[BEEF-vdW] YH2S2Cl (P21/m): theoretical electronic band gap = 2.51 eV
[HSE06 hybrid DFT] Hf2TaWC4 (Cmmm): theoretical electronic band gap = 0.00 eV